crystal, symmetry, case, theory, result
Zn2Cu, P4/nmm, -, PET-OMat-S (machine-learned potential), minimum optical phonon frequency ω_min at the Γ point (imaginary modes negative) 65.30 cm^-1
intermetallic Ta2VRh, "P4/mmm, #123", -, optPBE-vdW, minimum optical phonon frequency ω_min at the Γ point (imaginary modes negative) 98.26 cm^-1
boron tribromide, "P63/m, #176", at 1 GPa, r²SCAN+D3(BJ), minimum optical phonon frequency ω_min at the Γ point (imaginary modes negative) 38.99 cm^-1
rubidium cesium mercury telluride RbCsHgTe, "F-43m, #216", -, GGA-PBEsol, "minimum optical phonon frequency ω_min at the Γ point (imaginary modes negative) 31.16 cm^-1; relative permittivity εr (electronic contribution, averaged over directions) 6.590; n∞ (orientational average) 2.567; optical birefringence (extraordinary minus ordinary) 0.000"